crystal & space group & case & observed & theory & result \\
\hline
Ba-Sr-Zn compound BaSrZn$_2$ & R3m, no. 160 & $\mathrm{La_{Ba}}$, 1 in 7 & - & PBEsol & cell parameter a 4.512 angstrom; c lattice constant 23.48 angstrom; average distance from the impurity site to the 6 nearest atoms 3.095 angstrom; change in cell volume per atom -1.438 % \\
titanium dioxide-II & Pbcn, no. 60 & $\mathrm{Pb_{Ti}}$, 1 in 8 & - & r²SCAN & cell parameter a 4.600 angstrom; b-axis lattice constant 5.590 angstrom; c lattice constant 4.961 angstrom; average distance from the impurity site to the 6 nearest atoms 2.140 angstrom; change in cell volume per atom 4.017 % \\
Hf$_3$NiC (hafnium nickel carbide) & Cmcm, no. 63 & - & - & r²SCAN & cell parameter a 3.282 angstrom; b-axis lattice constant 11.13 angstrom; c lattice constant 8.775 angstrom; mass density 12.56 g/cm3; nearest-neighbor distance averaged over all atoms 2.348 angstrom; avg. distance from C to its 6 NNs 2.285 angstrom \\
Sr$_2$AuGe$_3$ (strontium gold germanide) & Fmmm, no. 69 & - & - & r²SCAN & cell parameter a 8.656 angstrom; b-axis lattice constant 9.285 angstrom; c lattice constant 14.95 angstrom \\
Ca-Pd-Ag-Zn compound CaPdAgZn & R3m, no. 160 & $\mathrm{Pt_{Pd}}$, 1 in 8 & - & r²SCAN & cell parameter a 4.429 angstrom; c lattice constant 14.64 angstrom; average distance from the impurity site to the 10 nearest atoms 2.852 angstrom; change in cell volume per atom -0.077 % \\
cesium uranium bromide (Cs2UBr6) & Fm-3m, #225 & Ta-on-U substitution (Ta_U), 1 of 4 replaced & - & PBEsol & cell parameter a 10.92 angstrom; average distance from the impurity site to the 6 nearest atoms 2.555 angstrom; change in cell volume per atom -2.022 % \\
TiNb$_3$C$_2$N$_2$ & R3m, no. 160 & $\mathrm{Se_{C}}$ (next to 3 Nb and 3 Ti), 1 in 8 & - & r²SCAN & cell parameter a 3.159 angstrom; c lattice constant 31.05 angstrom; average distance from the impurity site to the 6 nearest atoms 2.467 angstrom; change in cell volume per atom 3.922 % \\
BaVN$_3$ (barium vanadium nitride) & Cmcm, no. 63 & - & - & PBEsol & cell parameter a 4.245 angstrom; b-axis lattice constant 12.57 angstrom; c lattice constant 5.714 angstrom; mass density 5.015 g/cm3; nearest-neighbor distance averaged over all atoms 1.818 angstrom; shortest interatomic contact 1.313 angstrom \\
Sr-Ru-Ga compound Sr$_2$RuGa$_6$ & P-3, no. 147 & $\mathrm{Zn_{Ga}}$, 1 in 18 & - & r²SCAN & cell parameter a 6.018 angstrom; c lattice constant 5.825 angstrom; average distance from the impurity site to the 3 nearest atoms 2.679 angstrom; change in cell volume per atom -0.144 % \\
NaAcTe$_2$ (sodium actinium telluride) & R-3m, no. 166 & - & - & HSE06 & cell parameter a 4.762 angstrom; c lattice constant 22.60 angstrom; mass density 5.671 g/cm3; nearest-neighbor distance averaged over all atoms 3.329 angstrom; shortest interatomic contact 3.327 angstrom \\
Sn$_3$Ge$_7$Si$_2$ & P3m1, no. 156 & - & - & r²SCAN & cell parameter a 4.112 angstrom; c lattice constant 20.65 angstrom \\
Fe-Co compound Fe$_3$Co$_4$ & - & slab model of the (001) surface, about 10 Å thick ({100} on the underlying cubic axes) & - & PBEsol & cell parameter a 2.792 angstrom; nearest-neighbor distance averaged over all atoms 2.366 angstrom; thickness between the outermost atoms 8.164 angstrom \\
Ca-Pd compound Ca$_5$Pd$_2$ & P-1, no. 2 & - & - & r²SCAN & cell parameter a 6.701 angstrom; b-axis lattice constant 7.656 angstrom; c lattice constant 8.926 angstrom \\
Fe3Si & Fm-3m & Ir substituting for Fe (next to 8 Fe), 1 in 24 & - & PBEsol & cell parameter a 5.553 angstrom; average distance from the impurity site to the 8 nearest atoms 2.442 angstrom; change in cell volume per atom 1.357 % \\
Hg2SSe & I-42d & - & - & PBEsol & cell parameter a 6.019 angstrom; c lattice constant 12.02 angstrom; mass density 7.816 g/cm3; nearest-neighbor distance averaged over all atoms 2.580 angstrom; avg. distance from Hg to its 4 NNs 2.606 angstrom \\
wurtz-kesterite Ag$_2$ZnSiS$_4$ & - & $\mathrm{Cd_{Zn}}$, 1 in 4 & - & HSE06 & cell parameter a 6.481 angstrom; b-axis lattice constant 6.661 angstrom; c lattice constant 10.24 angstrom; average distance from the impurity site to the 4 nearest atoms 2.523 angstrom; change in cell volume per atom 1.662 % \\
MnFe2Al & I4/mmm & Cd substituting for Al, 1 in 8 & - & PBEsol & cell parameter a 3.984 angstrom; c lattice constant 5.621 angstrom; average distance from the impurity site to the 8 nearest atoms 2.516 angstrom; change in cell volume per atom 1.840 % \\
Ti-Nb-Mo compound Ti$_2$Nb$_5$Mo & I4/mmm, no. 139 & $\mathrm{W_{Nb}}$ (14-fold site), 1 in 20 & - & r²SCAN & cell parameter a 4.607 angstrom; c lattice constant 13.06 angstrom; average distance from the impurity site to the 14 nearest atoms 2.981 angstrom; change in cell volume per atom -0.561 % \\
Ir-Pt compound Ir$_2$Pt & - & slab model of the (010) surface, about 12 Å thick & - & PBEsol & cell parameter a 3.848 angstrom; b-axis lattice constant 3.856 angstrom; nearest-neighbor distance averaged over all atoms 2.663 angstrom; thickness between the outermost atoms 9.591 angstrom \\
CaCd$_2$P$_2$ (calcium cadmium phosphide) & P-3m1, no. 164 & $\mathrm{S_{P}}$, 8.33% S & - & r²SCAN & cell parameter a 4.321 angstrom; c lattice constant 6.993 angstrom; average distance from the impurity site to the 7 nearest atoms 2.894 angstrom; change in cell volume per atom 0.602 % \\
CaZnP (calcium zinc phosphide) & C2/m, no. 12 & - & - & HSE06 & cell parameter a 9.831 angstrom; b-axis lattice constant 4.076 angstrom; c lattice constant 6.536 angstrom; mass density 3.524 g/cm3; nearest-neighbor distance averaged over all atoms 2.619 angstrom; cell angle beta (conventional cell) 100.9 degrees \\
rock-salt tin telluride & - & $\mathrm{Ge_{Te}}$, 1 in 16 & - & r²SCAN & cell parameter a 6.315 angstrom; average distance from the impurity site to the 6 nearest atoms 2.926 angstrom; change in cell volume per atom -2.609 % \\
Ti-Ta-Al compound Ti$_3$TaAl$_4$ & P4/mmm, no. 123 & $\mathrm{Ga_{Al}}$ (next to 4 Al and 8 Ti), 1 in 16 & - & r²SCAN & cell parameter a 2.810 angstrom; c lattice constant 16.34 angstrom; average distance from the impurity site to the 12 nearest atoms 2.817 angstrom; change in cell volume per atom -0.242 % \\
D022 TiAl3 & I4/mmm & Mo substituting for Ti, 1 in 9 & - & r²SCAN & cell parameter a 3.815 angstrom; c lattice constant 8.534 angstrom; average distance from the impurity site to the 12 nearest atoms 2.805 angstrom; change in cell volume per atom -0.764 % \\
In3Ga4Ge2 & P-62m & - & - & r²SCAN & cell parameter a 7.158 angstrom; c lattice constant 4.327 angstrom; mass density 6.647 g/cm3; nearest-neighbor distance averaged over all atoms 2.794 angstrom; shortest interatomic contact 2.713 angstrom \\
OsO2Cl2 & - & Se substituting for Cl in a sheet, 1 in 8 & - & PBEsol & cell parameter a 3.690 angstrom; thickness between the outermost atoms 5.367 angstrom; mean shortest interatomic distance from the doping site 2.166 angstrom; relative change in area per atom -0.194 % \\
L10 iron platinum & - & $\mathrm{In_{Fe}}$, 1 in 16 & - & r²SCAN & cell parameter a 2.749 angstrom; c lattice constant 3.743 angstrom; average distance from the impurity site to the 12 nearest atoms 2.785 angstrom; change in cell volume per atom 1.702 % \\
NdP (neodymium phosphide) & Fm-3m, no. 225 & - & a = 5.826 Å (NaCl type) & PBEsol & cell parameter a 5.775 angstrom \\
Ta-Nb-Mo compound TaNb$_2$Mo$_5$ & I4/mmm, no. 139 & - & - & r²SCAN & cell parameter a 4.527 angstrom; c lattice constant 12.81 angstrom \\
Ta-Nb-W compound Ta$_5$Nb$_3$W$_8$ & Cmm2, no. 35 & $\mathrm{Hf_{Ta}}$ (site 5 of 5), 6.67% Hf & - & r²SCAN & cell parameter a 3.225 angstrom; b-axis lattice constant 4.600 angstrom; c lattice constant 36.30 angstrom; average distance from the impurity site to the 8 nearest atoms 2.830 angstrom; change in cell volume per atom 0.328 % \\
Hf$_2$V$_2$C$_3$N & Pmmm, no. 47 & - & - & r²SCAN & cell parameter a 3.110 angstrom; b-axis lattice constant 4.416 angstrom; c lattice constant 6.217 angstrom \\
B1 indium phosphide & - & $\mathrm{Hf_{In}}$, 25% Hf & - & r²SCAN & cell parameter a 5.456 angstrom; average distance from the impurity site to the 6 nearest atoms 2.728 angstrom \\